Simulation summary

[DFT-r2SCAN] Mg3Pt3Au2Be in P-62m, hexagonal, (11-21) face: surface energy per unit area = 1.28 J/m²
[r2SCAN+rVV10] thallium(I) difluorophosphate in Cmcm, orthorhombic, (021) face (remark: perhaps lowered by a distortion): surface energy per unit area = 0.23 J/m²